Computed values

| Compound | Symmetry | Case | Functional | Remark | Result | experiment |
|---|---|---|---|---|---|---|
| Sr4BiAsO | I4mm | - | Boltzmann equation in r²SCAN+rVV10 | - | proportion of κL due to wave-like phonon tunnelling at 300 K (Boltzmann equation, r2SCAN) 6.27 %; lattice thermal conductivity anisotropy ratio κ_max/κ_min at 300 K (BTE, r2SCAN) 1.36; minimum over directions of the lattice thermal conductivity κl at 300 K from r2SCAN Boltzmann transport 1.53 W m-1 K-1; mean phonon Γ/ω at 300 K (r2SCAN BTE) 2.90 %; κl,avg (300 K, phonon BTE, r2SCAN) 1.90 W m-1 K-1 | - |
| Sc3O4 | Cmcm | - | DFT-PBEsol | - | net magnetic moment μ 0.00 Bohr magnetons per atom | - |
| Y2CuSi3 | P-6m2 | - | DFT (r2SCAN) | - | net magnetic moment μ 0.00 Bohr magnetons per atom | - |
| Rb3C6F2 | P-3m1 | - | DFT (r2SCAN) | - | elastic shear modulus 42 GPa; elastic modulus (E) 104 GPa | - |
| BiAsTe2S | R3m | (11-20) surface | r²SCAN+rVV10 | - | surface energy σ 0.45 J m-2 | - |
| NbMg2B6 | P6/mmm | - | DFT (r2SCAN) | - | atomic volume 9.4 Å^3/atom | - |
| CrBeP2O7 | P2_1 | - | r²SCAN+U | the magnetic order is undecided | net magnetic moment μ 0.36 Bohr magnetons per atom | - |
| PdV2Se6 | C2/m | (20-1) surface | r²SCAN+rVV10 | - | surface energy σ 0.21 J m-2 | - |
| 2H-silicon carbide | P6_3mc | - | r²SCAN+rVV10 | - | formation enthalpy -0.32 eV per atom | SiC (phase not stated): formation enthalpy = -15 kcal/mol (298 K) |
| HfCuTlS3 | Cmcm | (010) facet | DFT (r2SCAN) | - | E_vac − E_VBM 3.91 eV | - |
| SnGaAg4CsAs4Se12 | I-4 | element: Cs | r²SCAN+rVV10, harmonic | - | min ω_opt(Γ) (r2SCAN, < 0 if imaginary) -11 1/cm; highest Γ-point phonon frequency without LO-TO splitting (r2SCAN) 287 1/cm; lowest r2SCAN vibrational frequency among modes that double the unit cell (negative for an imaginary mode) -9 1/cm; softest unstable phonon frequency calculated with the r2SCAN functional (negative, or 0 if there is none) -11 1/cm; highest phonon frequency calculated with r2SCAN 293 1/cm | - |
| Ga2CdSiAs4 | I-42m | - | r²SCAN+rVV10 | - | mass per unit volume 5.21 g/cm3; formation energy ΔEcp relative to the most competing phases 11 meV atom⁻¹; cohesive energy Ec 3.36 eV per atom | - |
| InMg2LiSb4 | Pc | temperature: 600, bands: hse06, carriers: holes, doping: 19 | perturbation theory (r²SCAN) | - | high-frequency dielectric constant used as input to AMSET 14.4 | - |
| Cs4Cu2Cd5S8 | C2 | temperature: 300 | Boltzmann equation in PET-MAD, on a structure that the potential relaxed and DFT didn't | - | average lattice thermal conductivity at 300 K from the Boltzmann transport equation with a machine-learned potential 0.42 W m-1 K-1; phonon thermal conductivity in the direction of highest conductivity at 300 K from Boltzmann transport calculations with an ML potential 0.50 W m-1 K-1; lattice thermal conductivity along the least conductive direction at 300 K (BTE, machine-learned potential) 0.34 W m-1 K-1; max/min LTC anisotropy at 300 K (MLIP-BTE) 1.49; average lattice thermal conductivity without isotope scattering at 300 K from the Boltzmann transport equation with a machine-learned interatomic potential 0.42 W m-1 K-1; average fractional linewidth Γ/ω at T = 300 K from the phonon BTE with an ML potential 5.82 % | - |
| AgBa2LiB2S6 | P2_1/c | temperature: 300 | DFT (r2SCAN) | - | lattice thermal conductivity along the most conductive direction at 300 K (BTE, r2SCAN) 0.38 W m-1 K-1; directionally averaged lattice thermal conductivity κl at 300 K for a monoisotopic composition (Peierls–Boltzmann equation, r2SCAN) 0.35 W m-1 K-1; r2SCAN BTE 4ph share of heat-carrying phonon scattering at T = 300 K 27.5 %; phonon MFP at 50% of cumulative κL at 300 K from the Boltzmann transport equation with r2SCAN 3.0 nm; phononic thermal conductivity κph parallel to the crystallographic a axis at 300 K from the BTE at the r2SCAN level 0.29 W m-1 K-1; component of the lattice thermal conductivity tensor along b at 300 K (DFT-r2SCAN, BTE) 0.38 W m-1 K-1 | - |
| Nb6C5H | C2/m | - | DFT (r2SCAN) | - | atomic volume 11.2 Å^3/atom | - |